rutile SnO2 in P42/mnm, N on O's site next to Zn on Sn's site, charge 0, spin 1/2, about C1 symmetry, nucleus: Sn with 6 O at 2.00 to 2.09 Å, 4.67 Å from the atom with the most spin by PBEsol on HSE06 geometries (remark: the isotropic part lacks core polarization) => isotropic ¹¹⁹Sn hyperfine coupling a 12.9 MHz, axial ¹¹⁹Sn hyperfine coupling b (A∥ = a + 2b) -0.40 MHz
baddeleyite-type HfO2, (In(Hf) + Sn(Hf)) complex, charge 0, spin 1/2, about C1 symmetry, nucleus: Sn with 7 O at 2.03 to 2.44 Å, part of the defect, 5.22 Å from the atom with the most spin by PBEsol on HSE06 geometries (remark: a lower, rearranged state exists; the isotropic part lacks core polarization) => isotropic ¹¹⁹Sn hyperfine coupling a 5.03 MHz, axial ¹¹⁹Sn hyperfine coupling b (A∥ = a + 2b) -0.11 MHz
C in #227, (Be(C) + Sn(C)) complex, charge +1, spin 1/2, about Cs symmetry, nucleus: Sn with 6 C at 1.97 to 2.28 Å and 1 Be at 2.08 Å, part of the defect, 2.0 Å from the atom with the most spin by DD-PBE0 on HSE06 geometries (remark: the isotropic part lacks core polarization) => isotropic ¹¹⁹Sn hyperfine coupling a 674 MHz, axial ¹¹⁹Sn hyperfine coupling b (A∥ = a + 2b) -77.1 MHz
HfSiO4 in I41/amd, Sn on Hf's site, charge +1, spin 1/2, about C1 symmetry, nucleus: Sn with 7 O at 2.04 to 2.22 Å, part of the defect, 2.81 Å from the atom with the most spin by r²SCAN on HSE06 geometries (remark: the isotropic part lacks core polarization) => isotropic ¹¹⁹Sn hyperfine coupling a 34.9 MHz, axial ¹¹⁹Sn hyperfine coupling b (A∥ = a + 2b) 2.32 MHz
ZnO, (Ag(Zn) + Sn(Zn)) complex, charge +2, spin 1/2, about C1 symmetry, nucleus: Sn with 5 O at 1.96 to 2.15 Å, part of the defect, 3.24 Å from the atom with the most spin by HSE06 hybrid DFT (remark: the isotropic part lacks core polarization) => isotropic ¹¹⁹Sn hyperfine coupling a 26.7 MHz, axial ¹¹⁹Sn hyperfine coupling b (A∥ = a + 2b) 0.60 MHz